Computed values

formula; space group; system; theory; remark; result
rhombohedral barium metatitanate; R3m; point defect Ce(Ti), each chemical potential set to the energy per atom of the pure element; rev-vdW-DF2 with HSE06 band edges; not checked against measurements; "energy of defect formation with the Fermi level at the gap centre 0.66 eV; lowest-formation-energy charge state at midgap 0.00 e"
extra rhodium atom in sp² amorphous BN; -; charge state q = -1, electron chemical potential at midgap, average over the cells' most stable sites; DFT-r2SCAN; "not checked against measurements; the glass is a bond-switching model; the glass settled further in some cells"; "solution energy referenced to bulk Rh 1.38 eV; solution energy relative to an isolated Rh atom -4.02 eV"